r2SCAN gives intermetallic Sc2AgAu (space group P4/mmm, No. 123) a mean Bader basin volume (Sc) of 11.5 Å³, a mean Bader basin volume (Ag) of 26.9 Å³ and a mean Bader basin volume (Au) of 28.6 Å³.
r2SCAN gives Sc2Mg2InGa (space group P-6m2) a mean Bader basin volume (Sc) of 14.3 Å³, a mean Bader basin volume (Mg) of 7.2 Å³, a mean Bader basin volume (In) of 43.5 Å³ and a mean Bader basin volume (Ga) of 39.2 Å³.
r²SCAN+U predicts that La4NiAl3O12 (space group I4/mmm) has a mean Bader basin volume (La) of 16.7 Å³, a mean Bader basin volume (Ni) of 6.8 Å³, a mean Bader basin volume (Al) of 3.0 Å³ and a mean Bader basin volume (O) of 11.4 Å³.
r2SCAN gives the chromium niobium selenide CrNb3Se6 (space group P1, No. 1) a mean Bader basin volume (Cr) of 11.1 Å³, a mean Bader basin volume (Nb) of 14.2 Å³ and a mean Bader basin volume (Se) of 26.1 Å³.
r²SCAN+U predicts that FrMo(SO4)2 (space group P-3, No. 147) has a mean Bader basin volume (Fr) of 41.0 Å³, a mean Bader basin volume (Mo) of 12.6 Å³, a mean Bader basin volume (S) of 3.5 Å³ and a mean Bader basin volume (O) of 16.0 Å³.
r2SCAN predicts that the yttrium copper zinc germanide Y2Cu3ZnGe4 (space group P-4m2, No. 115) has a mean Bader basin volume (Y) of 15.8 Å³, a mean Bader basin volume (Cu) of 14.9 Å³, a mean Bader basin volume (Zn) of 14.4 Å³ and a mean Bader basin volume (Ge) of 20.0 Å³.
r2SCAN gives the lanthanum cerium palladium silicide LaCe2Pd4Si4 (space group Immm, No. 71) a mean Bader basin volume (La) of 21.7 Å³, a mean Bader basin volume (Ce) of 20.6 Å³, a mean Bader basin volume (Pd) of 21.3 Å³ and a mean Bader basin volume (Si) of 18.2 Å³.
r2SCAN gives Al2O3 (space group C2/c) a mean Bader basin volume (Al) of 3.3 Å³ and a mean Bader basin volume (O) of 13.1 Å³.
r2SCAN gives the bismuth oxide Bi2O3 (space group P6_3mc, No. 186) a mean Bader basin volume (Bi) of 18.1 Å³ and a mean Bader basin volume (O) of 13.4 Å³.
r2SCAN predicts that the yttrium rhodium boride Y3Rh5B2 (space group P4/mbm, No. 127) has a mean Bader basin volume (Y) of 13.9 Å³, a mean Bader basin volume (Rh) of 19.5 Å³ and a mean Bader basin volume (B) of 8.3 Å³.
r²SCAN+U+rVV10 predicts that RbCoFe2Br8 (space group P1) has a mean Bader basin volume (Rb) of 29.7 Å³, a mean Bader basin volume (Co) of 11.7 Å³, a mean Bader basin volume (Fe) of 13.6 Å³ and a mean Bader basin volume (Br) of 36.5 Å³.
r2SCAN predicts that the palladium tin phosphide Pd7SnP2 (space group I4/mmm, No. 139) has a mean Bader basin volume (Pd) of 16.2 Å³, a mean Bader basin volume (Sn) of 16.1 Å³ and a mean Bader basin volume (P) of 12.9 Å³.
r2SCAN predicts that the molybdenum nickel phosphide MoNiP2 (space group Pnma, No. 62) has a mean Bader basin volume (Mo) of 12.9 Å³, a mean Bader basin volume (Ni) of 10.1 Å³ and a mean Bader basin volume (P) of 14.6 Å³.
r²SCAN+rVV10 predicts that the thallium scandium telluride Tl9ScTe6 (space group I4/m, No. 87) has a mean Bader basin volume (Tl) of 29.0 Å³, a mean Bader basin volume (Sc) of 12.6 Å³ and a mean Bader basin volume (Te) of 39.1 Å³.
r2SCAN gives intermetallic LaHfZn2 (space group P4/mmm, No. 123) a mean Bader basin volume (La) of 24.6 Å³, a mean Bader basin volume (Hf) of 17.4 Å³ and a mean Bader basin volume (Zn) of 21.9 Å³.
r²SCAN+U gives MnV2SbO8 (space group Cmmm, No. 65) a mean Bader basin volume (Mn) of 7.7 Å³, a mean Bader basin volume (V) of 7.0 Å³, a mean Bader basin volume (Sb) of 8.7 Å³ and a mean Bader basin volume (O) of 11.7 Å³.